DFT results

r²SCAN run on Zr diffusion along the Σ7 (21-30)[0001] symmetric tilt grain boundary in hcp Ru (remark: this method missed its lab check) finished: Em of the substitutional Zr–Ru vacancy pair along [0001] = 2.77 eV, Em of the substitutional Zr–Ru vacancy pair along [4-510] = 3.96 eV, energy barrier for Zr interstitial or interstitialcy migration along [4-510] = 5.14 eV